r²SCAN gives indium phosphide (InP) [F4̄3m] (sheared along [112̄] on (111), cell otherwise free to relax) a shortest In-P distance (among the unstrained crystal's neighbours, at the highest stress) of 2.54 Å and a longest In-P distance (among the unstrained crystal's neighbours, at the highest stress) of 2.63 Å.